Calculated properties

GaIn3N2Sb2 in Pm
functional: rSCAN
reflectance at 589 nm: 57.93 %
refractive index at 589 nm: 2.493
extinction coefficient at 589 nm: 3.391
refractive index at 193 nm: 1.262
extinction coefficient at 193 nm: 1.937

FeNi2S4 in No. 12
functional: DFT-r2SCAN
remark: doubtful: it relaxed to a cell whose proportions differ from the given one's by over 8%
net moment: 0.27 μB/atom

YAlCl6 in No. 5, +2% biaxial strain in the (001) plane
functional: HSE06+D3
lattice constant a: 6.571 Å
lattice constant b: 11.39 Å
lattice constant c: 6.382 Å
density: 2.437 g/cm³
mean distance to the nearest neighbour: 2.378 Å
shortest distance from Cl to its first shell of neighbours: 2.330 Å

FePt3Ni2 in No. 2, P-1 order
functional: DFT-HSE06
remark: doubtful: it includes the strain energy of another functional's geometry
energy of formation: -0.37 eV/atom

LaAgSeSO8 in No. 156, -2.4% biaxial strain in the (0001) plane
functional: PET-MAD-S 1.6 (machine-learned potential)
volume: 15.4 Å³/atom

TaNb2MoC4 in No. 8
functional: r2SCAN+SOC
density of states within about 0.2 eV of the Fermi level: 0.265 states/eV per atom

Rb4F3Br in No. 47
functional: SOGGA11
energy of formation: -2.23 eV/atom

SnCd4Te5 in No. 160
functional: SevenNet-l3i5+D3(BJ) (machine-learned potential)
energy of formation: -0.29 eV/atom

Fe3Co in No. 71
functional: N12
remark: doubtful: it includes the strain energy of another functional's geometry
energy of formation: 0.00 eV/atom

Mg3TeSe2 in Immm, -2% biaxial strain in the (010) plane
functional: DFT-HSE06
calculated band gap: 1.46 eV

OsSb6O12 in R-3
functional: rev-vdW-DF2
calculated band gap: 0.00 eV

Fe2Pd9Bi in No. 139, I4/mmm order with 56% unlike pairs
functional: DFT-r2SCAN
energy of formation: -0.17 eV/atom